{"formula": "Ti2PtSi2", "sg": "C2/m", "xc": "r²SCAN", "average volume per atom [Å³ per atom]": 14.9}
{"formula": "half-Heusler NbIrGe", "xc": "HSE", "calculated band gap [eV]": 1.34}
{"formula": "Ga2SeTe2", "sg": "Cc", "case": "-0.5% biaxial strain in the (010) plane", "xc": "r²SCAN", "remark": "without LO-TO splitting", "highest phonon wavenumber at q = 0 (without LO–TO splitting) [1/cm]": 271}
{"formula": "Cu2CdGeSeTe3", "sg": "Cm", "case": "biaxial ε_∥ = +0.75%, (001) plane", "xc": "SG4", "calculated band gap [eV]": 0.00}
{"formula": "AlN", "sg": "F-43m", "case": "+3% uniaxial strain along [001]", "xc": "MS-B86bl", "calculated band gap [eV]": 3.46, "observed": "unstrained AlN (zincblende, F-43m): band gap 5.4 eV (indirect)"}
{"formula": "PbBrI", "sg": "P21/m", "xc": "HSE", "calculated band gap [eV]": 3.19}
{"formula": "NaAlSi", "sg": "P-6m2", "xc": "DFT-LDA", "density of states within about 0.2 eV of the Fermi energy [states/eV per atom]": 0.240, "mean carrier speed at the Fermi energy [10⁵ m/s]": 4.996}
{"formula": "Pd2CuIn", "sg": "I4/mmm", "xc": "DFT-LDA", "remark": "doubtful: it includes the strain energy of another functional's geometry", "heat of formation [eV per atom]": -0.41}